First-principles data

At the r²SCAN level, Ruddlesden-Popper Sr2TiO4 (I4/mmm) shows an E_f of -3.35 eV per atom. Experimentally, Sr2TiO4 (I4/mmm) has a formation enthalpy of -2287.4 kJ/mol, or -3.3868 eV/atom (298 K). According to r2SCAN+rVV10, Fe6CoSi (R3m) has an E_f of -0.17 eV per atom. According to r²SCAN, CaF2-type CoSi2 (spin polarization neglected) has an E_f of -0.40 eV per atom. In experiments on CoSi2 (Fm-3m), the formation enthalpy is -24.6 kcal/mol (298 K). According to r2SCAN+rVV10, Pd3Bi (Pmma) has an E_f of -0.26 eV per atom. At the GGA-PBEsol level, Hg3BeS4 (I-42m) shows an E_f of -0.39 eV per atom. According to r2SCAN+rVV10, Eu (Cmme) has an E_f of 0.00 eV per atom. At the r²SCAN level, ScMgNi (Cmcm) shows an E_f of -0.31 eV per atom. According to r²SCAN, CuZr12Sn3O32 (I-43m) has an E_f of -3.10 eV per atom. At the r²SCAN level, NiPt4Zn3 (I4/mmm) shows an E_f of -0.50 eV per atom. According to r²SCAN, Sm2RhGe3 (P6/mmm) has an E_f of -0.93 eV per atom. According to r2SCAN+rVV10, LaAgTe2 (P21/c) (spin polarization neglected) has an E_f of -1.23 eV per atom. At the HSE06+D3 level, Pb7BeTi12O32 (Cm) shows an E_f of -2.59 eV per atom. According to r²SCAN, Ti3CO3 (P21/m) has an E_f of -2.55 eV per atom. At the HSE level, Ba2SeO5 (Pnma) shows an E_f of -1.91 eV per atom. At the r²SCAN level, LiMn6Ge6 (P6/mmm) shows an E_f of -0.16 eV per atom. At the r²SCAN level, Y4CuTe3 (Cmmm) shows an E_f of -1.21 eV per atom.